formula & method & result \\
\hline
tetragonal YSi₂(001) with a fcc Pd(100) overlayer, fit 3 & r2SCAN+rVV10 & work of separation (WoS) 4.32 J/m²; minimum interfacial distance 2.18 Å; contact potential difference V_CPD 0.634 eV \\
trigonal SnS₂(0001) grown on orthorhombic Y₃TaO₇(110) & r2SCAN+rVV10 with HSE06 band edges & ΔE_v (SnS₂ relative to Y₃TaO₇) -0.298 eV; ΔE_c (SnS₂ relative to Y₃TaO₇) -3.08 eV \\